Formula & System & Method & Remark & Result \\
\hline
the reaction H2O* → OH* + H* on Mo(110) precovered with 2.7 CH2CHCH2 per nm² & 1.12 nm² cell & r2SCAN+rVV10//rev-vdW-DF2 & the same calculation in rev-vdW-DF2 missed its lab check on clean surfaces' barriers & forward activation barrier from the adsorbed reactant 0.36 eV; reverse barrier referenced to the products adsorbed separately 1.91 eV; E$_{TS}$(covered) − E$_{TS}$(clean), both relative to the gas phase 0.15 eV \\
amorphous oxide of In and Zn in the atomic ratio 1:3 & Zn atom (neighbours O at 1.92, 1.94 and 1.96 Å; H at 1.63 Å; nearest metal Zn at 2.85 Å; 1.63 Å from the defect) at interstitial H (charge 0; as H on metal; nearest metals Zn at 1.6 Å, Zn at 1.7 Å, Zn at 2.8 Å, In at 2.9 Å and Zn at 3.4 Å) & LAK on r2SCAN geometries & a learned potential made the glass; the structure isn't a minimum in HSE06; this form is never the stable one in HSE06 & s-like net spin within the atom's PAW radius -0.014 electrons; atomic p spin population (PAW sphere) -0.012 electrons; d-orbital spin population in the atom's PAW sphere 0.112 electrons \\